Computed values

| compound | case | functional | remark | ΔE_ads relative to the clean surface (positive = weaker adsorption) [eV] |
|---|---|---|---|---|
| Ru(tmm) adsorbed on Ru(0001) precovered with 11.8 O per nm² | 1.02 nm² cell, tmm: trimethylenemethane | optB88-vdW//rev-vdW-DF2 | the same calculation in rev-vdW-DF2 missed its lab check on clean surfaces; it binds differently on the clean surface | 1.03 |